Relaxed structures from a DFT study of interstitial O near the interface of HfO2/SiO2 on Si(001)

They can include metastable forms and reference structures, such as a clean host or a free molecule. Learned potentials proposed many of the starting structures, and made any amorphous part.

A periodic cell (H4Hf33O131Si122, charge -1, net moment 1 μB), relaxed in r2SCAN:
290
Lattice="10.8885 0 0 0 10.8885 0 1.0762 -0.3654 37.9438" pbc="T T T"
O 2.875 2.742 0.192
Si 4.061 3.86 0.241
O 8.336 8.125 0.234
Si 9.491 9.267 0.221
Si 2.037 7.048 0.313
Si 1.613 1.734 0.394
Si 7.219 6.969 0.448
Si 4.137 9.406 0.396
Si 7.537 1.793 0.519
Si 9.211 3.58 0.572
Si 0.27 8.138 1.516
Si 2.853 0.059 1.607
Si 5.702 2.78 1.63
Si 8.51 0.022 1.692
Si 3.051 5.467 1.693
Si 5.657 8.195 1.723
Si 0.117 2.763 1.843
Si 8.328 5.381 1.771
Si 4.296 1.385 2.956
Si 1.583 4.161 3.041
Si 9.805 6.793 2.966
Si 1.548 9.527 2.973
Si 7.058 9.574 3.019
Si 6.946 4.104 3.135
Si 4.357 6.808 3.102
Si 9.797 1.296 3.178
Si 5.649 0.026 4.369
Si 2.946 2.74 4.365
Si 8.362 2.707 4.432
Si 0.229 5.486 4.423
Si 2.927 8.189 4.374
Si 8.422 8.163 4.353
Si 5.657 5.465 4.515
Si 0.271 10.83 4.477
Si 4.3 9.543 5.747
Si 1.618 1.369 5.77
Si 6.994 1.361 5.771
Si 4.265 4.083 5.789
Si 9.747 4.09 5.761
Si 1.58 6.842 5.766
Si 7.069 6.833 5.785
Si 9.749 9.494 5.781
Si 8.373 -0.009 7.109
Si 0.222 2.721 7.126
Si 5.645 2.725 7.135
Si 2.919 5.469 7.131
Si 5.671 8.185 7.13
Si 2.96 0.013 7.152
Si 8.4 5.444 7.155
Si 0.216 8.153 7.159
Si 4.319 1.374 8.517
Si 9.723 1.355 8.473
Si 1.567 4.108 8.484
Si 7.006 4.077 8.493
Si 4.302 6.807 8.489
Si 9.75 6.801 8.528
Si 1.578 9.525 8.494
Si 7.032 9.542 8.496
Si 11.062 -0.028 9.838
Si 2.954 2.775 9.839
Si 5.694 0.017 9.872
Si 8.347 2.696 9.859
Si 5.651 5.438 9.867
Si 11.098 5.431 9.885
Si 2.955 8.178 9.864
Si 8.371 8.17 9.875
Si 1.564 1.374 11.085
Si 9.683 4.072 11.199
Si 1.584 6.811 11.214
Si 6.993 6.812 11.221
Si 4.355 9.534 11.209
Si 7.022 1.347 11.295
Si 4.314 4.093 11.274
Si 9.704 9.526 11.269
Si 2.968 0.088 12.434
Si 11.055 2.642 12.457
Si 2.958 5.502 12.611
Si 8.337 5.451 12.585
Si 5.683 8.171 12.643
Si 11.104 8.156 12.587
Si 8.322 -0.057 12.71
Si 5.666 2.716 12.674
Si 1.517 4.041 13.723
Si 1.664 9.588 13.746
Si 9.775 1.301 13.942
Si 9.731 6.796 13.943
Si 4.27 1.315 13.979
Si 6.997 4.119 14.026
Si 4.249 6.905 14.043
Si 6.997 9.462 14.176
Si 2.591 2.529 15.118
Si 10.932 5.17 15.118
Si 0.546 0.144 15.196
Si 8.699 2.953 15.197
Si 3.269 8.748 15.233
Si 5.09 10.387 15.271
Si 5.817 5.743 15.351
Si 8.24 7.811 15.491
O 1.546 1.366 15.582
O 9.826 4.06 15.645
O 7.039 6.743 15.755
H 0.824 5.78 16.212
O 2.917 3.371 16.447
O 8.092 2.187 16.481
O 11.217 10.198 16.576
H 5.379 -0.085 16.671
O 5.039 5.401 16.723
O 2.47 8.577 16.664
O 8.941 8.045 16.936
Si 1.296 9.304 17.571
O 6.425 3.582 17.853
Si 7.783 2.707 18.009
Si 2.501 3.367 18.036
O 10.011 5.862 18.035
O 0.995 3.966 18.209
Si 5.251 4.654 18.161
Si 9.779 7.452 18.235
O 11.229 8.186 18.217
O 2.607 1.85 18.538
O 9.163 3.427 18.458
O 3.772 4.182 18.65
O 2.046 10.2 18.668
Si 10.406 4.457 18.804
O 7.326 1.446 18.859
O 5.858 5.61 19.294
Si 2.074 0.698 19.547
O 8.957 7.742 19.596
O 11.431 1.083 19.878
O 6.577 10.041 19.9
O 9.068 0.184 20.243
Si 7.47 0.493 20.16
O 10.509 4.662 20.363
Si 6.311 5.232 20.83
O 2.957 0.596 20.867
Si 10.287 0.928 20.994
O 7.72 4.5 20.992
Si 9.192 7.959 21.209
Hf 5.973 8.824 21.328
O 5.216 4.177 21.425
O 7.092 1.227 21.526
O 6.348 6.706 21.505
O 10.427 8.859 21.493
O 9.969 2.334 21.745
O 3.251 5.804 21.662
O 4.105 8.279 21.779
Hf 9.442 4.301 22.018
O 9.221 6.547 22.037
O 7.876 8.61 22.012
O 2.781 3.207 22.162
Si 3.846 4.407 22.223
O 1.527 7.676 22.203
O 10.753 0.182 22.353
Si 3.015 7.236 22.363
O 5.517 10.273 22.616
Hf 3.049 1.093 22.816
Hf 0.68 9.266 23.121
O 11.127 4.802 23.157
O 2.575 9.983 23.197
Hf 7.577 6.81 23.376
Hf 6.712 0.94 23.459
O 4.827 1.946 23.528
O 1.385 1.824 23.557
O 8.357 2.705 23.591
O 6.386 5.158 23.744
Hf 10.152 1.461 23.939
O 3.786 4.632 23.866
O 8.769 5.144 24.016
O 3.371 7.271 24.031
Hf 1.713 3.811 24.09
O 5.863 7.761 24.05
Hf 4.412 9.31 24.152
O 8.4 0.331 24.46
Hf 10.445 6.137 24.711
O 11.49 7.906 24.688
O 8.771 7.602 24.792
O 10.974 10.637 24.765
O 3.542 0.411 25.029
Hf 7.431 3.851 24.988
Hf 4.995 6.022 24.953
O 5.967 10.334 25.038
O 10.923 3.019 25.222
O 6.613 1.914 25.389
O 1.373 5.515 25.408
Hf 4.524 2.306 25.582
O 2.645 3.039 25.792
O 5.501 4.132 25.94
Hf 2.163 7.359 26.022
O 3.722 8.827 26.042
Hf 7.338 -0.056 26.324
O 6.754 6.301 26.264
O 3.75 6.092 26.505
O 8.922 9.626 26.539
O 9.829 6.033 26.597
Hf 10.711 10.468 26.734
Hf 8.376 7.634 26.802
O 7.966 3.82 26.918
O 1.356 9.131 26.93
Hf 3.124 10.586 26.911
O 1.532 0.855 27.004
O 9.881 1.434 26.974
Hf 0.938 2.773 27.076
O 4.549 1.191 27.318
O 6.725 8.982 27.458
Hf 6.522 5 27.883
O 7.237 1.164 27.993
O 1.926 6.89 28.069
O 10.025 7.872 28.134
O 10.386 3.908 28.17
Hf 8.849 2.512 28.296
O 2.249 3.832 28.277
O 4.906 3.828 28.531
Hf 3.432 5.515 28.478
O 8.056 6.164 28.581
Hf 9.996 5.856 28.752
O 5.24 6.56 28.771
O 2.833 9.729 28.883
O 10.682 10.333 28.872
Hf 0.873 8.509 28.986
Hf 5.588 1.897 29.062
Hf 5.859 8.512 29.204
O 0.904 1.926 29.409
O 7.279 3.438 29.371
O 5.421 10.59 29.566
O 3.743 1.552 29.901
Hf 2.379 3.01 30.145
O 9.225 1.846 30.221
O 11.134 6.901 30.17
O 7.416 8.312 30.291
O 2.915 5.161 30.368
Hf 10.903 0.503 30.544
Hf 3.644 10.409 30.502
O 9.561 4.629 30.766
O 4.536 8.572 30.88
O 0.943 9.363 30.899
O 5.88 2.467 31.214
Hf 7.928 3.202 31.32
O 1.967 0.842 31.61
O 1.104 3.717 31.659
Si 7.73 8.445 31.861
O 3.542 3.408 32.043
Si 10.611 4.501 31.972
O 7.118 4.904 32.06
Hf 11.18 7.856 32.086
O 2.437 7.226 32.225
O 9.186 7.884 32.165
O 9.906 0.115 32.277
O 7.469 9.977 32.309
Hf 2.544 5.198 32.411
Si 4.856 2.598 32.464
O 7.839 1.737 32.673
O 11.249 5.815 32.663
O 6.55 7.59 32.688
O 3.247 9.839 32.723
Hf 4.121 7.97 32.847
Si 8.434 0.263 32.9
O 4.266 1.143 32.916
O 4.773 5.95 32.915
Si 2.764 0.469 32.982
Si 6.42 5.947 33.03
O 9.838 3.573 33.102
O 5.458 3.313 33.825
O 11.235 8.72 33.916
O 1.948 0.778 34.321
O 2.483 5.205 34.405
O 8.297 0.06 34.541
O 7.229 5.859 34.47
Si 10.025 3.438 34.73
O 3.496 7.638 34.785
O 11.545 2.892 35.131
O 8.846 2.506 35.313
Si 5.141 2.794 35.33
O 9.663 4.902 35.321
O 9.315 7.457 35.27
Si 10.816 8.131 35.326
Si 1.987 1.953 35.428
O 3.519 2.53 35.378
Si 8.517 6.06 35.431
Si 2.52 6.483 35.374
Si 7.846 1.243 35.525
O 6.235 1.583 35.534
O 1.018 7.015 35.759
O 5.46 3.799 36.604
O 10.829 9.223 36.594
O 1.888 1.256 36.912
O 2.942 5.895 36.866
O 7.874 6.009 36.947
O 8.161 0.76 37.05
H 5.864 9.618 37.139
H 10.814 3.667 37.218
O 4.119 7.913 37.9

A periodic cell (H4Hf33O131Si122), relaxed in r2SCAN:
290
Lattice="10.8885 0 0 0 10.8885 0 1.0762 -0.3654 37.9438" pbc="T T T"
O 2.869 2.731 0.124
O 8.335 8.111 0.178
Si 9.474 9.271 0.243
Si 4.046 3.859 0.268
Si 1.605 1.736 0.404
Si 2.019 7.053 0.357
Si 4.121 9.389 0.394
Si 7.527 1.802 0.549
Si 7.215 6.973 0.481
Si 9.2 3.583 0.583
Si 0.261 8.155 1.522
Si 2.846 0.055 1.592
Si 5.693 2.788 1.633
Si 8.504 0.026 1.695
Si 3.048 5.47 1.701
Si 5.651 8.203 1.724
Si 0.119 2.773 1.837
Si 8.329 5.388 1.778
Si 4.293 1.382 2.954
Si 9.807 6.8 2.976
Si 1.552 9.535 2.98
Si 7.055 9.579 3.026
Si 6.949 4.107 3.141
Si 1.582 4.165 3.051
Si 4.364 6.809 3.109
Si 9.805 1.299 3.175
Si 8.428 8.174 4.348
Si 5.653 0.034 4.364
Si 2.952 2.745 4.355
Si 8.373 2.711 4.422
Si 0.239 5.498 4.421
Si 2.936 8.195 4.368
Si 5.67 5.474 4.515
Si 0.282 10.844 4.474
Si 4.312 9.549 5.744
Si 1.633 1.38 5.769
Si 7.007 1.367 5.765
Si 4.276 4.087 5.782
Si 9.76 4.097 5.755
Si 7.085 6.844 5.785
Si 1.594 6.851 5.765
Si 9.76 9.504 5.776
Si 2.98 0.027 7.139
Si 8.389 0.002 7.098
Si 0.243 2.736 7.115
Si 5.665 2.738 7.118
Si 2.938 5.479 7.119
Si 8.422 5.457 7.143
Si 0.232 8.166 7.144
Si 5.691 8.2 7.12
Si 4.347 1.387 8.505
Si 9.746 1.368 8.458
Si 1.592 4.121 8.479
Si 7.028 4.092 8.477
Si 4.326 6.817 8.476
Si 9.775 6.813 8.519
Si 1.6 9.536 8.476
Si 7.058 9.551 8.493
Si 11.089 -0.014 9.808
Si 8.376 2.718 9.831
Si 2.995 2.794 9.821
Si 5.683 5.455 9.846
Si 2.983 8.193 9.836
Si 5.725 0.036 9.855
Si 11.129 5.452 9.872
Si 8.398 8.176 9.866
Si 1.603 1.383 11.049
Si 9.708 4.095 11.179
Si 1.623 6.833 11.2
Si 7.022 6.814 11.221
Si 4.385 9.546 11.185
Si 9.742 9.539 11.245
Si 7.057 1.376 11.271
Si 4.358 4.115 11.263
Si 3.002 0.097 12.395
Si 11.1 2.665 12.394
Si 3.01 5.534 12.589
Si 8.366 5.454 12.585
Si 5.711 8.191 12.619
Si 11.149 8.182 12.564
Si 8.362 -0.032 12.663
Si 5.72 2.746 12.66
Si 1.563 4.058 13.667
Si 1.71 9.61 13.74
Si 4.315 1.33 13.926
Si 9.838 1.318 13.877
Si 9.772 6.824 13.916
Si 7.052 4.114 14.07
Si 4.295 6.93 14.051
Si 7.036 9.502 14.13
Si 2.647 2.545 15.036
Si 10.979 5.185 15.047
Si 0.598 0.197 15.143
Si 8.801 2.927 15.175
Si 3.321 8.789 15.222
Si 5.134 10.418 15.231
Si 5.896 5.797 15.335
Si 8.288 7.883 15.428
O 1.595 1.417 15.579
O 9.901 4.069 15.647
O 7.119 6.795 15.753
H 0.887 5.8 16.132
O 3.029 3.385 16.377
O 8.35 2.079 16.514
H 5.418 -0.041 16.632
O 11.247 10.293 16.563
O 2.534 8.691 16.693
O 5.162 5.522 16.773
O 8.967 8.182 16.901
O 6.397 3.396 17.416
Si 1.332 9.413 17.537
Si 7.84 2.775 17.888
Si 2.568 3.418 17.93
Si 5.349 4.501 18.004
O 10.083 6.014 17.966
O 1.049 4.022 18.087
Si 9.816 7.597 18.163
O 11.259 8.321 18.237
O 9.129 3.651 18.377
O 2.67 1.934 18.54
O 3.851 4.201 18.583
Si 10.466 4.57 18.609
O 2.014 10.301 18.707
O 7.406 1.816 19.096
O 6.215 4.995 19.272
Si 2.095 0.809 19.53
O 9.006 7.858 19.569
O 6.628 10.32 19.844
O 0.595 1.325 19.9
Si 7.55 0.714 20.25
O 10.627 4.75 20.199
O 5.998 7.285 20.313
O 9.139 0.364 20.357
Si 6.381 4.78 20.838
O 2.961 0.636 20.879
Si 10.408 1.072 21.051
Si 9.033 7.998 21.176
Hf 5.861 9.105 21.155
O 7.793 4.229 21.302
O 6.215 6.364 21.434
O 5.158 3.938 21.474
O 7.121 1.18 21.723
O 3.297 5.806 21.668
O 10.144 8.922 21.765
O 10.069 2.435 21.933
Hf 9.716 4.477 21.868
O 9.112 6.543 21.945
O 4.165 8.316 22.044
O 7.615 8.516 21.953
O 1.553 7.765 22.099
O 2.721 3.181 22.217
Si 3.803 4.365 22.223
O 11.018 0.265 22.314
Si 3.006 7.228 22.386
O 5.135 10.52 22.606
Hf 3.165 1.022 22.823
Hf 11.522 9.232 23.143
O 11.269 4.868 23.174
Hf 7.52 6.701 23.354
O 2.511 9.994 23.353
Hf 6.503 0.909 23.59
O 4.856 2.069 23.668
O 1.563 1.784 23.785
O 6.426 5.049 23.771
O 3.772 4.627 23.869
Hf 10.41 1.534 23.96
O 8.379 2.032 24.036
O 8.828 4.914 23.974
O 3.284 7.209 24.067
O 5.836 7.621 24.084
Hf 4.404 9.219 24.116
Hf 1.799 3.807 24.2
O 11.432 7.812 24.661
O 10.58 10.592 24.734
Hf 10.399 6.028 24.787
O 8.699 7.468 24.785
O 6.245 10.144 24.834
Hf 7.481 3.648 25
Hf 4.994 5.932 24.981
O 3.729 0.361 25.091
O 10.95 3.084 25.264
O 1.34 5.475 25.522
O 6.548 1.671 25.593
Hf 4.513 2.233 25.797
O 2.675 3.022 25.931
O 5.568 4.039 25.901
Hf 2.13 7.321 26.012
O 3.679 8.784 26.023
O 6.684 6.261 26.316
O 3.736 6.033 26.52
O 8.565 9.765 26.541
O 9.73 5.996 26.641
Hf 6.776 -0.243 26.744
O 1.419 0.776 26.845
Hf 8.254 7.591 26.801
Hf 10.486 10.424 26.793
O 7.961 3.752 26.904
O 1.237 9.114 26.87
Hf 2.986 10.473 26.905
O 9.895 1.454 27.038
Hf 0.898 2.716 27.172
O 4.674 0.85 27.384
O 6.444 8.81 27.549
Hf 6.471 4.903 27.882
O 9.928 7.938 28.044
O 1.927 6.915 28.085
O 7.248 1.101 28.202
O 10.347 3.913 28.214
O 2.2 3.795 28.338
Hf 8.835 2.489 28.376
O 4.881 3.601 28.38
Hf 3.332 5.476 28.495
O 7.968 6.174 28.563
Hf 9.9 5.85 28.777
O 5.19 6.362 28.851
O 2.736 9.72 28.866
O 10.585 10.333 28.875
Hf 11.685 8.508 28.98
Hf 5.574 1.846 29.21
O 0.898 1.862 29.348
O 7.259 3.46 29.403
Hf 5.731 8.313 29.387
O 5.383 10.471 29.683
O 3.699 1.496 29.905
O 11.043 6.926 30.119
Hf 2.331 2.96 30.21
O 9.248 1.884 30.274
O 2.911 5.093 30.391
O 7.347 8.203 30.368
Hf 3.571 10.351 30.522
Hf 10.867 0.488 30.585
O 9.499 4.669 30.747
O 4.364 8.451 30.879
O 0.89 9.358 30.885
O 5.815 2.502 31.238
Hf 7.892 3.239 31.394
O 1.912 0.854 31.61
O 1.022 3.693 31.645
Si 7.681 8.402 31.936
Si 10.543 4.503 31.961
O 3.462 3.362 32.092
O 7.046 4.925 32.077
Hf 11.137 7.862 32.139
O 9.144 7.841 32.196
O 9.85 0.091 32.275
O 2.366 7.201 32.256
O 7.432 9.948 32.313
Si 4.801 2.587 32.517
Hf 2.483 5.176 32.463
O 7.774 1.702 32.626
O 11.203 5.81 32.63
O 3.178 9.827 32.693
O 6.472 7.586 32.755
Si 8.377 0.243 32.921
O 4.236 1.101 32.886
O 4.699 5.936 32.95
Si 2.719 0.466 32.994
Hf 4.029 7.943 32.952
O 9.733 3.584 33.063
Si 6.349 5.933 33.095
O 5.423 3.303 33.843
O 11.176 8.717 33.925
O 1.905 0.769 34.319
O 2.413 5.195 34.424
O 8.237 0.063 34.544
O 7.166 5.835 34.506
Si 9.961 3.434 34.724
O 3.389 7.618 34.81
O 11.487 2.876 35.062
O 9.239 7.465 35.235
O 3.468 2.538 35.324
O 8.765 2.509 35.254
O 9.619 4.91 35.274
Si 1.938 1.953 35.439
Si 5.095 2.793 35.373
Si 2.42 6.452 35.439
Si 10.736 8.137 35.356
O 6.178 1.564 35.528
Si 8.468 6.058 35.467
Si 7.791 1.238 35.559
O 11.801 6.978 35.73
O 5.431 3.811 36.604
O 10.797 9.229 36.589
O 1.854 1.269 36.907
O 2.86 5.89 36.901
O 7.856 5.994 36.97
O 8.15 0.777 37.056
H 5.846 9.594 37.126
H 10.764 3.644 37.199
O 4.117 7.886 37.86

A periodic cell (H4Hf33O131Si122), relaxed in r2SCAN:
290
Lattice="10.8885 0 0 0 10.8885 0 1.0762 -0.3654 37.9438" pbc="T T T"
O 2.855 2.731 0.128
O 8.318 8.111 0.188
Si 4.034 3.857 0.271
Si 9.461 9.268 0.256
Si 1.592 1.735 0.404
Si 2.004 7.046 0.366
Si 4.104 9.385 0.399
Si 7.2 6.97 0.486
Si 7.512 1.797 0.552
Si 9.183 3.577 0.588
Si 0.243 8.146 1.53
Si 2.827 0.05 1.593
Si 5.675 2.78 1.635
Si 8.483 0.02 1.702
Si 3.03 5.462 1.708
Si 5.633 8.195 1.728
Si 0.102 2.765 1.84
Si 8.31 5.382 1.781
Si 4.272 1.375 2.956
Si 9.786 6.791 2.982
Si 1.532 9.53 2.982
Si 7.034 9.572 3.032
Si 6.928 4.1 3.142
Si 1.562 4.156 3.056
Si 4.344 6.802 3.114
Si 9.785 1.294 3.179
Si 5.628 0.025 4.367
Si 2.929 2.734 4.358
Si 8.349 2.703 4.425
Si 0.214 5.487 4.425
Si 2.912 8.187 4.37
Si 8.404 8.163 4.352
Si 5.646 5.463 4.517
Si 0.258 10.833 4.476
Si 4.285 9.539 5.747
Si 1.608 1.367 5.771
Si 6.98 1.359 5.765
Si 4.251 4.076 5.783
Si 9.733 4.087 5.759
Si 1.568 6.842 5.766
Si 7.059 6.832 5.788
Si 9.735 9.494 5.778
Si 2.95 0.012 7.144
Si 8.361 -0.008 7.095
Si 0.213 2.722 7.114
Si 5.635 2.725 7.122
Si 8.392 5.444 7.147
Si 2.909 5.465 7.115
Si 0.204 8.154 7.147
Si 5.661 8.185 7.12
Si 4.314 1.372 8.507
Si 9.716 1.355 8.458
Si 1.56 4.109 8.473
Si 6.998 4.076 8.482
Si 4.293 6.8 8.473
Si 9.743 6.802 8.522
Si 1.569 9.522 8.484
Si 7.027 9.541 8.485
Si 11.052 -0.029 9.814
Si 8.347 2.699 9.836
Si 2.951 2.776 9.819
Si 5.646 5.439 9.845
Si 2.948 8.168 9.839
Si 5.693 0.016 9.851
Si 11.096 5.435 9.868
Si 8.366 8.172 9.861
Si 1.557 1.372 11.056
Si 9.682 4.077 11.181
Si 1.581 6.81 11.204
Si 6.987 6.811 11.205
Si 4.354 9.521 11.177
Si 7.028 1.347 11.27
Si 4.314 4.095 11.254
Si 9.702 9.529 11.255
Si 2.964 0.069 12.374
Si 11.055 2.645 12.419
Si 5.676 2.717 12.636
Si 2.961 5.501 12.589
Si 8.338 5.459 12.558
Si 5.68 8.172 12.62
Si 11.104 8.163 12.566
Si 8.325 -0.049 12.69
Si 1.527 4.026 13.697
Si 1.667 9.597 13.726
Si 4.281 1.286 13.898
Si 9.78 1.317 13.921
Si 9.727 6.811 13.927
Si 7.01 4.114 14.002
Si 4.252 6.903 14.03
Si 6.998 9.47 14.154
Si 2.632 2.489 15.029
Si 0.557 0.171 15.148
Si 10.936 5.174 15.055
Si 8.717 2.968 15.172
Si 3.271 8.751 15.2
Si 5.083 10.385 15.23
Si 5.848 5.749 15.294
Si 8.235 7.835 15.47
O 1.572 1.374 15.597
O 9.839 4.079 15.667
O 7.054 6.748 15.759
H 0.84 5.816 16.127
O 3.115 3.296 16.356
O 8.129 2.207 16.493
O 11.19 10.22 16.54
H 5.349 -0.058 16.629
O 5.11 5.377 16.698
O 2.468 8.604 16.657
O 8.884 8.085 16.971
Si 1.273 9.327 17.508
Si 2.598 3.36 17.887
O 1.073 3.958 17.937
Si 7.858 2.712 18.007
O 6.488 3.574 17.959
O 10.017 5.894 17.951
Si 5.297 4.656 18.122
Si 9.776 7.48 18.198
O 11.212 8.226 18.218
O 2.641 1.878 18.502
O 9.254 3.434 18.465
O 3.81 4.187 18.608
Si 10.528 4.466 18.554
O 1.971 10.229 18.653
O 7.468 1.47 18.939
O 5.867 5.631 19.285
Si 2.04 0.743 19.461
O 9.028 7.691 19.657
O 11.411 1.222 19.819
O 6.639 10.04 19.947
O 10.833 4.705 20.115
Si 7.499 0.516 20.232
O 9.089 0.201 20.454
O 2.914 0.598 20.806
Si 6.392 5.192 20.764
O 7.857 4.539 20.871
Si 10.365 1 21.009
Si 9.168 7.949 21.26
Hf 5.963 8.747 21.26
O 5.298 4.161 21.422
O 6.394 6.632 21.527
O 6.997 1.2 21.599
Hf 9.726 4.46 21.661
O 3.219 5.752 21.656
O 10.321 8.909 21.675
O 10.002 2.397 21.819
O 4.108 8.197 21.766
O 2.835 3.162 22.1
O 9.259 6.519 22.116
O 7.821 8.549 22.053
Si 3.888 4.369 22.16
O 1.519 7.686 22.199
O 11.058 0.289 22.295
Si 2.997 7.188 22.355
O 5.413 10.181 22.562
Hf 3.111 1.071 22.706
O 11.189 4.851 23.148
Hf 0.712 9.291 23.133
O 2.623 9.981 23.231
Hf 7.523 6.707 23.4
Hf 6.543 0.77 23.488
O 4.853 1.909 23.551
O 8.803 3.85 23.558
O 1.585 1.845 23.682
O 3.825 4.585 23.822
O 6.478 5.01 23.817
Hf 10.391 1.57 23.914
O 3.362 7.229 24.03
O 8.369 1.524 24.077
Hf 1.801 3.849 24.127
O 5.844 7.627 24.055
Hf 4.407 9.214 24.153
O 8.793 5.083 24.341
O 10.738 -0.232 24.733
Hf 10.534 6.177 24.719
O 11.528 7.947 24.715
O 8.756 7.522 24.797
O 6.171 10.126 24.917
Hf 7.384 3.466 25.045
Hf 5.014 5.897 24.971
O 3.671 0.313 25.103
O 10.998 3.064 25.241
O 1.425 5.533 25.412
O 6.48 1.659 25.544
Hf 4.449 2.174 25.69
O 2.667 3.062 25.868
O 5.525 4.002 25.915
Hf 2.194 7.352 26.07
O 3.724 8.782 26.071
O 6.698 6.298 26.313
O 3.774 6.042 26.526
O 8.649 9.783 26.497
O 9.902 6.101 26.614
Hf 6.883 -0.235 26.729
Hf 8.328 7.603 26.797
Hf 10.559 10.466 26.779
O 1.479 0.81 26.898
O 7.956 3.738 26.891
O 1.294 9.145 26.927
O 9.927 1.479 27.044
Hf 3.026 10.489 26.968
Hf 0.925 2.745 27.144
O 4.625 0.97 27.382
O 6.538 8.857 27.571
Hf 6.513 4.957 27.883
O 1.942 6.913 28.094
O 9.944 7.981 28.099
O 7.25 1.16 28.166
O 10.371 3.941 28.183
O 2.235 3.807 28.319
Hf 8.872 2.515 28.39
O 4.898 3.738 28.477
Hf 3.397 5.475 28.517
O 8.046 6.169 28.524
Hf 9.983 5.88 28.76
O 5.233 6.433 28.851
O 2.773 9.734 28.928
O 10.627 10.369 28.872
Hf 11.708 8.54 29.01
Hf 5.582 1.919 29.183
O 0.891 1.905 29.37
O 7.291 3.491 29.399
Hf 5.772 8.366 29.393
O 5.418 10.521 29.657
O 3.723 1.539 29.909
O 11.087 6.936 30.138
Hf 2.337 2.985 30.206
O 9.247 1.89 30.279
O 2.898 5.125 30.392
O 7.379 8.197 30.377
Hf 10.884 0.508 30.595
Hf 3.637 10.401 30.553
O 9.532 4.676 30.741
O 4.434 8.508 30.916
O 11.75 9.379 30.911
O 5.836 2.526 31.229
Hf 7.909 3.258 31.396
O 1.93 0.868 31.607
O 1.044 3.705 31.667
Si 7.7 8.411 31.947
Si 10.562 4.516 31.967
O 3.484 3.39 32.082
O 7.062 4.946 32.075
O 9.159 7.849 32.218
Hf 11.148 7.874 32.157
O 9.864 0.126 32.29
O 2.387 7.223 32.26
O 7.451 9.964 32.3
Si 4.817 2.607 32.505
Hf 2.499 5.194 32.469
O 7.777 1.722 32.632
O 11.219 5.822 32.643
O 3.187 9.844 32.71
O 6.492 7.603 32.772
Si 8.386 0.263 32.92
O 4.245 1.115 32.858
Si 2.725 0.483 32.995
O 4.713 5.954 32.951
Hf 4.045 7.962 32.967
O 9.74 3.599 33.065
Si 6.363 5.949 33.097
O 5.429 3.313 33.842
O 11.185 8.732 33.943
O 1.908 0.788 34.316
O 2.425 5.207 34.429
O 8.234 0.07 34.542
O 7.172 5.838 34.511
Si 9.963 3.443 34.725
O 3.401 7.626 34.825
O 11.49 2.891 35.065
O 9.244 7.47 35.246
O 3.47 2.546 35.322
O 8.769 2.514 35.255
O 9.623 4.917 35.283
Si 1.938 1.968 35.44
Si 5.098 2.803 35.371
Si 2.428 6.461 35.447
Si 10.74 8.144 35.369
O 6.178 1.573 35.527
Si 8.471 6.063 35.473
Si 7.792 1.245 35.557
O 11.809 6.987 35.739
O 5.426 3.814 36.61
O 10.793 9.231 36.606
O 1.848 1.277 36.903
O 2.856 5.885 36.908
O 7.849 5.995 36.973
O 8.145 0.779 37.054
H 5.83 9.587 37.131
H 10.748 3.636 37.204
O 4.098 7.883 37.872
